| Formula | System | Functional | Remark | Fermi contact coupling of 17O at the atom carrying the most spin, charge state +1 [MHz] |
|---|---|---|---|---|
| Zn_Hf near the a-HfO2/a-InGaZnO4 interface | 1.3 Å from interface 2 in a-HfO2, coordinated by 6 O | HSE06 | one site in one model; this method missed its lab check | -66.3 |
| interstitial-type O defect near the boundary of non-crystalline SiO2 on non-crystalline InGaZnO4 | 4.7 Å into amorphous InGaZnO4 from interface 1, bonded to 1 Ga + 1 In + 1 O at charge +2 and to 2 Ga + 2 In at charge -2 | HSE06 | one site in one model; its depth differs with its charge; this method missed its lab check | -50.1 |